{"formula": "(010) PdSbO4 surface", "sg": "Cmmm", "case": "slab: large", "xc": "the study of adsorption in BEEF-vdW (on RPBE's structures)", "spread of the adsorption energy of OH over BEEF-vdW's ensemble [eV]": 0.21, "spread of the adsorption energy of OOH over BEEF-vdW's ensemble [eV]": 0.34, "spread of the adsorption energy of OH less that of OOH over BEEF-vdW's ensemble [eV]": 0.16}
{"formula": "CuLaO2", "sg": "P63/mmc", "xc": "r²SCAN", "shear modulus [GPa]": 27, "Young's modulus [GPa]": 74}
{"formula": "NiGe64", "sg": "R-3m", "xc": "HSE", "calculated band gap [eV]": 0.49}
{"formula": "Ni2Cu12SiTe12", "sg": "P1", "xc": "GGA-PBEsol", "formation energy [eV/atom]": 0.01}
{"formula": "Pd4In3Sb5", "sg": "P-43m", "xc": "r²SCAN", "density [g/cm³]": 8.31, "energy above competing phases [meV/atom]": 68, "cohesive energy [eV/atom]": 3.37, "states at Fermi level [per eV per atom]": 0.35}
{"formula": "ZrLuBa2HO5", "sg": "I4mm", "xc": "r2SCAN+U ΔSCF, scaled to measurement", "estimated energy of Ce³⁺'s lowest 4f-5d absorption [eV]": 2.29}
{"formula": "AlBiSe3", "sg": "Ama2", "xc": "an optimally tuned hybrid with spin-orbit coupling", "calculated band gap [eV]": 1.79}
{"formula": "GaZnLa3S7", "sg": "P63", "case": "against: water", "xc": "G0W0@r2SCAN", "calculated band gap by G0W0 [eV]": 3.59}
{"formula": "OsMg2Br6", "sg": "R-3", "xc": "r2SCAN+rVV10", "density [g/cm³]": 5.25, "cohesive energy [eV/atom]": 3.37}
{"formula": "W4Ti3C7", "sg": "R-3m", "xc": "r²SCAN", "volume [Å³/atom]": 10.2}
{"formula": "Zr5SrSbN3", "sg": "I-4m2", "xc": "r²SCAN", "volume [Å³/atom]": 18.6}
{"formula": "beryllium molybdate (BeMoO4)", "sg": "P3121", "xc": "r²SCAN", "volume [Å³/atom]": 14.3}
{"formula": "Sn15MoGe32Si16", "sg": "P-4", "xc": "r²SCAN", "formation energy [eV/atom]": 0.08}
{"formula": "(11-2) Ga3Fe7 surface", "sg": "C2/m", "xc": "r²SCAN", "work function [eV]": 4.67}
{"formula": "Zn2NH2F3", "sg": "P21/m", "xc": "r2SCAN+rVV10", "hole self-trapping energy [eV]": 1.07, "depth of the self-trapped hole's level [eV]": 2.43}
{"formula": "LiGa2AsS2", "sg": "I-4m2", "xc": "r2SCAN+rVV10", "volume [Å³/atom]": 20.6}
{"formula": "Ga4Li2NaSbTe6", "sg": "P1", "xc": "r²SCAN", "bulk modulus [GPa]": 33}
{"formula": "Al2SrLiN3", "sg": "C2/m", "xc": "HSE", "formation energy [eV/atom]": -1.09}
{"formula": "CrWNb3SiB2", "sg": "Fmm2", "xc": "r²SCAN", "formation energy [eV/atom]": -0.60}
{"formula": "Os6Ta2Sc6SrBaSb2", "sg": "P4mm", "xc": "r²SCAN", "net magnetic moment [μB/atom]": 0.00}
{"formula": "(11-22) Sn3Zr2Y3 surface", "sg": "P63/mcm", "xc": "r²SCAN", "work function [eV]": 3.51}
{"formula": "rubidium uranate (Rb2UO4)", "sg": "I4/mmm", "xc": "r2SCAN+U", "volume [Å³/atom]": 19.0}
{"formula": "Na3Ni2SbO6", "sg": "C2/m", "xc": "r2SCAN+U, with faces that a learned potential relaxed and DFT didn't", "formation energy of a 5 nm particle, from slabs that a learned potential relaxed and DFT didn't [eV per atom]": -1.631}
{"formula": "AlCo2Ge2", "sg": "P-3m1", "xc": "r²SCAN", "bulk modulus [GPa]": 152}